DFT results

- cubic CoGaCr4S8 (F-43m): r2SCAN and PBEsol+U static dielectric constant ε0 15
- brownmillerite Sr2MnGaO5: r2SCAN+U and HSE06 static dielectric constant ε0 14
- orthorhombic CuHg2AlTe4 (Pmn2_1): r2SCAN and r2SCAN+rVV10 static dielectric constant ε0 15
- honeycomb layered Na3Co2SbO6: r2SCAN+U and HSE06 static dielectric constant ε0 9
- Ca5VN5 (Pbcm): r2SCAN meta-GGA static dielectric constant ε0 18
- MgCoO3 (P-1): r2SCAN+U and HSE06 static dielectric constant ε0 12
- monoclinic Ba3Y2MoO9 (C2/c): r2SCAN meta-GGA static dielectric constant ε0 41
- perovskite RbMnF3 (Pm-3m): r2SCAN+U and HSE06 static dielectric constant ε0 8; vs observed: static permittivity = 8 (298 K, approximate, 100 Hz to 10 MHz, bridge method)